First-principles data

According to DFT-HSE06, the magnesium gallium nitride Mg$_{3}$Ga$_{3}$N$_{5}$ in R3m has a theoretical band gap of 2.30 eV.
According to DFT-PBEsol, Cs3Bi2V2O8(AsO4) in C2/c has a theoretical band gap of 2.99 eV.